First-principles data

Crystal & Symmetry & Method & Volume [Å³/atom] \\
\hline
orthorhombic LiMnTe$_{2}$ & #33 & r²SCAN & 30.3 \\